DFT results

At the an optimally tuned hybrid (PBE-based) level, B2SeS (space group R3m) shows a tuned share of exact exchange at short range of 28.0 % and a spread of the Wannier function that it's tuned on of 1.90 Å².

According to an optimally tuned hybrid (PBE-based), ordered Mg0.5Hg0.5O (space group #166) has a tuned share of exact exchange at short range of 25.3 % and a spread of the Wannier function that it's tuned on of 0.93 Å².